Relaxed structures from a DFT study of a Si vacancy near the interface of SiO2 on 4H-SiC(1-100)

They can include metastable forms and reference structures, such as a clean host or a free molecule. Learned potentials proposed many of the starting structures, and made any amorphous part.

A periodic cell (C160H8O138Si223, charge +1, net moment 1 μB), relaxed in HSE06:
529
Lattice="12.3112 10.0772 0 -12.3112 10.0772 0 -0.1149 0.7693 25.09" pbc="T T T"
Si -4.678 5.157 0.204
Si 4.513 5.309 0.18
C -4.539 7.059 0.231
C 7.767 7.074 0.205
C -7.674 7.19 0.192
C 4.599 7.212 0.162
H -9.208 10.03 0.205
H 3.017 10.037 0.195
Si -4.687 15.254 0.172
Si 4.541 15.351 0.196
Si 1.477 5.298 0.335
C 1.48 7.191 0.267
Si -1.547 15.209 0.345
Si 1.495 15.375 0.332
C 1.517 17.269 0.26
Si -1.56 5.151 0.369
C -1.573 7.049 0.396
C -1.563 17.103 0.37
Si 3.042 2.792 1.131
C -3.15 4.532 1.147
Si -6.112 7.74 1.11
Si 3.048 7.771 1.148
Si 6.165 7.78 1.061
Si -3.142 12.684 1.149
Si 3.027 12.861 1.134
C -3.164 14.556 1.079
C 6.084 14.645 1.071
C -6.237 14.698 1.07
Si -0.003 2.648 1.174
Si -3.114 2.689 1.243
C -0.007 4.536 1.192
C 3.042 4.684 1.199
Si -9.225 7.76 1.157
Si -0.039 7.756 1.219
Si 9.223 7.756 1.203
C -9.191 9.634 1.227
C 3.025 9.637 1.218
C 9.206 9.648 1.194
C 6.17 9.658 1.174
Si -0.015 12.736 1.19
Si 6.103 12.763 1.156
Si -6.251 12.865 1.202
C -0.007 14.614 1.192
C 3.041 14.753 1.203
Si -0.016 17.834 1.19
C -0.048 19.714 1.209
Si -3.107 7.721 1.253
C -5.923 9.643 1.348
C -0.12 9.635 1.253
C -3.292 9.621 1.402
C 1.555 2.085 2.038
Si 4.589 10.281 2.034
C -7.723 12.181 2.041
C 4.55 12.176 2.014
C -1.553 2.073 2.084
Si -10.771 10.267 2.054
Si -7.633 10.265 2.081
Si 1.482 10.27 2.077
Si 7.674 10.263 2.101
Si 10.742 10.258 2.107
C -1.609 12.138 2.081
C 1.522 12.163 2.053
C 7.643 12.156 2.079
O -4.724 12.487 2.111
C -4.622 9.722 2.175
Si -1.637 10.232 2.177
Si -6.197 5.192 2.894
Si -3.122 5.184 2.937
Si 6.103 5.251 2.895
C -6.161 7.083 2.888
C 3.055 7.141 2.932
C 6.148 7.131 2.862
Si -3.119 15.272 2.897
C -3.099 17.168 2.943
C -0.018 17.176 2.949
C 3.064 17.209 2.938
Si -0.025 5.193 2.965
Si 3.045 5.257 2.962
C -3.093 7.069 2.987
C -0.023 7.093 2.969
Si -0.02 15.28 2.958
Si 3.052 15.322 2.965
C -4.64 9.591 3.698
Si -1.56 2.691 3.845
Si 1.521 2.703 3.824
C -4.662 4.575 3.815
C -1.574 4.575 3.831
C 4.589 4.607 3.815
Si -7.701 7.733 3.806
Si -4.643 7.688 3.825
Si 1.514 7.743 3.843
Si 7.671 7.735 3.814
Si 4.602 7.759 3.795
C -10.797 9.63 3.828
C -7.709 9.628 3.832
C 1.5 9.63 3.844
C 4.595 9.642 3.813
Si -7.745 12.798 3.821
Si -1.571 12.782 3.832
Si 1.514 12.782 3.831
Si 4.571 12.777 3.808
Si 7.658 12.769 3.84
C -4.664 14.688 3.797
C -1.583 14.662 3.81
C 4.587 14.665 3.819
Si -1.557 17.801 3.838
Si 1.521 17.82 3.834
C 1.518 4.592 3.851
Si -1.56 7.709 3.866
C -1.567 9.602 3.902
C 7.677 9.618 3.853
C 10.744 9.611 3.858
Si -4.663 12.838 3.859
C 1.513 14.67 3.851
C -6.178 12.151 4.649
Si -0.022 0.176 4.726
C -0.018 2.072 4.713
Si -6.158 10.243 4.662
Si -3.131 10.236 4.692
Si -9.257 10.255 4.711
Si -0.027 10.254 4.745
Si 3.049 10.258 4.711
Si 6.129 10.258 4.713
Si 9.212 10.252 4.739
C -3.134 12.148 4.667
C 6.115 12.148 4.694
C 9.208 12.146 4.722
C -9.259 12.153 4.705
C -0.038 12.153 4.707
C 3.043 12.152 4.707
Si -4.649 5.209 5.596
Si -1.571 5.212 5.609
Si 1.507 5.222 5.626
Si 4.588 5.231 5.593
C -7.711 7.113 5.585
C -4.641 7.1 5.603
C -1.561 7.102 5.629
C 1.514 7.115 5.619
C 4.6 7.124 5.577
C 7.671 7.12 5.589
Si -4.647 15.315 5.593
Si -1.573 15.3 5.595
Si 1.508 15.3 5.623
Si 4.59 15.294 5.593
C -1.563 17.187 5.608
C 1.514 17.193 5.612
C -6.158 9.627 6.445
Si -6.177 12.778 6.448
Si -0.031 2.699 6.486
C -3.104 4.584 6.487
C -0.039 4.588 6.502
C 3.056 4.592 6.497
Si -6.173 7.735 6.474
Si -3.105 7.732 6.494
Si -0.028 7.734 6.515
Si 3.06 7.739 6.491
Si 6.135 7.746 6.476
C -9.26 9.624 6.48
C -3.116 9.625 6.472
C -0.029 9.623 6.508
C 3.047 9.627 6.484
C 6.133 9.629 6.481
C 9.217 9.627 6.504
Si -9.267 12.779 6.475
Si -3.111 12.778 6.477
Si -0.039 12.781 6.481
Si 3.042 12.778 6.476
Si 6.125 12.773 6.462
Si 9.213 12.773 6.495
C -6.186 14.665 6.455
C -3.107 14.665 6.471
C -0.046 14.669 6.493
C 3.052 14.668 6.498
C 6.121 14.659 6.469
Si -3.1 17.819 6.492
Si -0.029 17.814 6.505
Si 3.06 17.812 6.489
C -0.026 19.701 6.497
Si -7.71 10.253 7.334
C -7.712 12.149 7.306
C 4.588 12.15 7.325
C -4.647 12.151 7.338
C -1.556 2.081 7.394
C 1.501 2.073 7.355
Si -10.801 10.256 7.376
Si -4.639 10.256 7.36
Si -1.569 10.258 7.38
Si 1.507 10.258 7.381
Si 4.59 10.256 7.356
Si 7.674 10.259 7.372
Si 10.756 10.261 7.396
C -1.572 12.159 7.373
C 1.491 12.152 7.352
C 7.666 12.151 7.351
C -6.166 7.114 8.241
C 6.146 7.112 8.239
Si -6.188 15.299 8.229
Si 6.123 15.297 8.234
Si -3.101 5.223 8.264
Si -0.049 5.22 8.285
Si 3.054 5.22 8.284
C -3.1 7.118 8.267
C -0.036 7.113 8.293
C 3.063 7.113 8.272
Si -3.101 15.301 8.258
Si -0.051 15.299 8.279
Si 3.053 15.296 8.284
C -3.099 17.193 8.262
C -0.038 17.191 8.285
C 3.061 17.19 8.271
Si 1.489 2.693 9.124
C -4.655 4.592 9.092
C 1.49 4.583 9.146
Si -7.688 7.728 9.138
Si -4.636 7.745 9.148
Si 4.624 7.729 9.141
Si 7.676 7.745 9.148
C -7.707 9.613 9.101
C -4.629 9.631 9.13
C 4.598 9.612 9.117
C 7.683 9.629 9.139
Si -7.713 12.778 9.067
Si -4.647 12.782 9.111
Si 1.484 12.771 9.121
Si 4.593 12.779 9.076
Si 7.665 12.781 9.118
C -4.654 14.668 9.085
C 1.486 14.661 9.144
Si -1.557 2.709 9.183
C -1.583 4.601 9.209
C 4.611 4.589 9.157
Si -1.581 7.744 9.183
Si 1.514 7.739 9.155
C -10.808 9.625 9.15
C -1.56 9.634 9.16
C 1.501 9.625 9.154
C 10.759 9.633 9.172
Si -1.564 12.786 9.173
C -1.585 14.677 9.201
C 4.608 14.668 9.163
Si -1.581 17.822 9.182
Si 1.513 17.816 9.152
C -9.253 12.12 9.895
C -6.199 12.144 9.942
C 3.051 12.12 9.901
C 6.11 12.144 9.949
Si -9.245 10.223 9.995
Si 3.061 10.224 10.005
Si -6.18 10.261 9.979
Si -3.096 10.271 10.035
Si 6.13 10.262 9.987
Si 9.219 10.271 10.041
C -3.117 12.154 10.005
C 9.197 12.154 10.012
C -0.012 2.093 10.101
Si -0.027 10.267 10.075
C -0.02 12.171 10.092
Si -0.021 20.343 10.082
Si -4.663 5.232 10.838
Si -4.663 15.31 10.833
Si 1.481 5.232 10.914
C -7.644 7.112 10.922
C -4.631 7.132 10.929
C 1.518 7.122 10.929
C 4.668 7.111 10.923
C 7.681 7.131 10.928
Si 1.479 15.309 10.912
C 1.516 17.2 10.926
Si 4.649 5.217 10.971
Si -1.595 5.254 11.016
C -1.602 7.149 10.987
Si -1.596 15.331 11.011
Si 4.648 15.295 10.974
C -1.603 17.224 10.985
Si -9.272 12.773 11.595
Si 3.035 12.775 11.598
C 3.035 4.584 11.728
C -6.171 9.678 11.743
Si -6.242 12.752 11.695
Si 6.067 12.752 11.701
C 3.032 14.663 11.73
C -3.192 4.563 11.775
Si 3.112 7.694 11.767
Si -6.135 7.805 11.822
Si -0.032 7.759 11.803
Si 6.177 7.805 11.824
C -9.233 9.566 11.776
C 3.076 9.566 11.783
C -3.09 9.696 11.824
C 6.139 9.678 11.75
C 9.223 9.695 11.829
Si -3.103 12.761 11.778
Si 9.21 12.762 11.784
C -6.104 14.624 11.838
C -3.193 14.639 11.769
C 6.207 14.625 11.843
Si -0.033 17.835 11.803
Si 3.111 17.771 11.764
Si -0.011 2.749 11.917
C -0.046 4.646 11.921
Si -3.139 7.82 11.866
C -0.021 9.624 11.872
Si -0.016 12.827 11.911
C -0.049 14.722 11.917
Si -3.139 17.896 11.868
C -0.017 19.7 11.877
C 1.618 2.048 12.639
Si -7.717 10.279 12.633
Si 4.592 10.28 12.639
C 1.613 12.127 12.637
C -7.794 12.168 12.572
C -4.708 12.2 12.617
C 4.513 12.169 12.576
C 7.604 12.2 12.622
C -1.575 2.086 12.703
Si -10.737 10.219 12.678
Si 1.569 10.222 12.676
Si -4.663 10.334 12.653
Si 7.649 10.334 12.657
C -1.578 12.164 12.697
Si -1.55 10.293 12.781
Si 10.763 10.292 12.785
O -3.618 4.943 13.126
O -3.619 15.02 13.12
O 3.284 6.92 13.216
O 3.279 17.001 13.216
O -0.078 7.099 13.302
O -0.083 17.174 13.3
Si 2.988 5.332 13.433
O -5.926 7.511 13.449
Si 2.983 15.412 13.434
O 6.387 7.51 13.451
O -3.343 7.572 13.495
Si -5.158 14.524 13.502
Si 7.154 14.522 13.506
O -3.343 17.647 13.497
Si 0.08 5.505 13.609
Si 0.075 15.58 13.607
H -1.643 2.477 13.727
H -1.647 12.556 13.72
O 2.126 2.524 13.916
O 2.118 12.604 13.916
O -4.997 12.912 13.854
O 7.314 12.911 13.859
H -7.676 9.827 14.038
H 4.632 9.83 14.044
Si -8.546 12.856 14.106
Si 3.757 12.858 14.109
O 1.564 5.246 14.175
O -10.57 9.709 14.205
O -4.703 9.734 14.168
O 1.729 9.718 14.205
O 7.609 9.734 14.171
O 1.559 15.325 14.175
O 4.001 4.402 14.303
Si -4.656 8.108 14.323
Si 7.656 8.108 14.325
O 3.995 14.481 14.306
O -1.488 9.841 14.356
O 10.823 9.838 14.359
O -5.681 5.121 14.837
O -0.918 5.09 14.805
O -5.683 15.2 14.835
O -0.922 15.164 14.804
O -8.115 12.171 15.475
O 4.188 12.171 15.478
O 2.793 7.753 15.738
Si 1.765 9.014 15.655
Si 1.768 19.086 15.659
O 2.792 17.823 15.754
O -4.655 7.844 15.917
O 7.655 7.848 15.92
Si -1.123 9.433 15.887
Si -1.122 19.51 15.889
O 0.239 8.548 15.955
O 0.24 18.623 15.955
Si -0.965 4.696 16.372
O -7.228 6.421 16.447
Si -0.968 14.773 16.373
Si 6.111 15.247 16.363
Si -6.202 15.251 16.361
O -1.288 3.114 16.466
O 5.074 6.42 16.453
O -1.295 13.192 16.472
O -2.351 8.695 16.598
O -2.355 18.782 16.606
O -10.014 10.112 16.733
O 2.294 10.115 16.73
Si -8.312 7.538 16.83
Si 3.985 7.536 16.828
O -0.8 10.717 16.793
O 11.519 10.716 16.791
Si -8.105 12.928 16.906
Si 4.203 12.926 16.91
O -6.818 13.876 16.944
O 5.489 13.874 16.945
O 2.963 3.863 17.102
O 0.461 4.94 17.137
O -2.171 5.471 17.096
O -7.675 9.037 17.077
O 4.626 9.031 17.088
O 2.96 13.939 17.107
O 0.459 15.017 17.136
O -2.172 15.552 17.097
O -4.874 5.276 17.227
Si -3.802 8.371 17.229
Si 8.504 8.379 17.234
O -4.875 15.362 17.223
Si -0.609 2.05 17.475
Si -0.614 12.126 17.477
O 0.939 2.438 17.719
Si -8.706 10.164 17.699
Si 3.596 10.162 17.704
O 0.933 12.516 17.723
Si 1.54 3.937 17.84
Si 1.536 14.015 17.843
O -8.113 11.658 17.914
O 4.194 11.655 17.917
Si -3.512 5.549 17.995
O -4.518 9.66 17.961
O 7.779 9.66 17.971
Si -3.514 15.633 17.994
O 3.246 7.122 18.215
O 3.294 17.199 18.232
O -3.644 7.156 18.324
O -3.645 17.238 18.327
O -1.269 2.149 18.937
O -1.273 12.226 18.942
O -3.438 4.387 19.14
O -3.445 14.474 19.143
O -9.106 9.621 19.173
O 3.183 9.618 19.174
O 1.811 4.346 19.378
O 1.805 14.429 19.38
Si 3.321 8.043 19.546
Si -4.293 10.232 19.495
Si 8.005 10.233 19.506
Si -8.968 8.05 19.558
O -2.729 9.811 19.654
O 9.572 9.814 19.652
O -4.422 11.893 19.773
O 7.879 11.893 19.792
O 4.8 7.797 20.139
O -7.512 7.814 20.204
Si -3.765 13.358 20.302
Si 8.549 13.363 20.313
O -0.627 8.207 20.401
O -0.62 18.275 20.397
Si -1.039 2.193 20.537
O 2.073 7.66 20.471
O 6.988 9.349 20.475
O -5.306 9.356 20.463
Si -1.04 12.281 20.541
O 2.077 17.738 20.452
Si -1.652 9.421 20.786
Si -1.652 19.486 20.77
Si 1.205 4.363 20.873
Si 1.208 14.448 20.878
O 0.19 3.116 21.022
O 0.186 13.205 21.026
O -2.414 2.834 21.091
O 0.404 5.769 21.058
Si 0.61 7.377 21.085
Si -6.209 8.132 21.093
Si 6.079 8.107 21.066
O -0.804 10.774 21.091
O 11.512 10.758 21.074
O -2.417 12.926 21.091
O 0.411 15.854 21.072
Si 0.626 17.461 21.084
O -5.402 6.736 21.298
O 6.908 6.719 21.261
O -4.551 14.287 21.424
O 7.788 14.316 21.43
O 2.431 4.165 21.955
O -2.639 9.047 22.004
O 9.664 8.995 21.969
O 2.434 14.243 21.956
Si -4.517 5.692 22.18
Si -4.539 15.749 22.152
O -3.09 6.491 22.388
O -3.096 16.512 22.366
O 5.432 8.379 22.52
O 0.632 7.894 22.604
O -6.795 8.493 22.551
O 0.684 17.998 22.596
Si -2.956 7.952 23.111
Si -2.949 17.977 23.076
O -9.33 9.051 23.19
O 2.893 9.057 23.181
Si 2.744 4.52 23.5
Si 2.743 14.595 23.504
Si 4.445 8.97 23.626
O -4.994 5.476 23.729
Si 1.364 8.817 23.682
Si -7.797 8.976 23.691
O -11.528 10.32 23.708
O 0.641 10.296 23.724
O -5.022 15.542 23.709
Si 1.444 18.898 23.673
O 4.092 5.436 23.768
O 4.967 10.519 23.76
O 4.091 15.506 23.776
O 1.46 5.42 23.933
O 7.991 8.244 23.923
O 10.506 10.945 23.922
O 7.655 10.979 23.885
O 1.459 15.504 23.928
H -1.619 5.525 24.042
O -4.328 8.285 23.963
O -7.285 10.521 23.981
O -4.61 11.128 23.97
H -1.583 15.561 24.024
O -1.681 8.172 24.096
O -1.67 18.178 24.056
O -1.936 11.13 24.15
Si -0.316 1.043 24.585
O 2.895 3.274 24.578
Si 6.18 11.204 24.572
Si 9.08 11.284 24.621
O 2.856 13.348 24.579
Si -0.376 11.143 24.654
Si -6.044 11.204 24.738
O -0.08 2.659 24.786
O -0.08 12.754 24.805
O 5.97 12.809 24.766
O 9.093 12.902 24.833
Si -3.33 11.426 24.921
O -6.207 12.833 24.903
